First-principles data

## rhombohedral Cu₂SeBr (R3m)
r2SCAN+rVV10 results
density of states within about 0.4 eV of the Fermi level: 0.535 states/eV per atom

## HfTi3Si4 (Pm)
DFT (LDA) results
density of states within about 0.4 eV of the Fermi level: 0.384 states/eV per atom